Computed values

When SiPN3 (Cc, No. 9) is calculated with HSE, the energy of formation is -0.7 eV per atom.
We ran HSE on K2MgSbI (P63/mmc, No. 194) and found that its computed band gap is 2.0 eV.
We ran r2SCAN+U on Mg2Ni3O8 (C2/m, No. 12) and found that its energy of formation is -1.5 eV per atom.
We ran r2SCAN+rVV10 on Cs3SbBr6 (R-3c, No. 167) and found that its net moment is 0.0 μB per atom.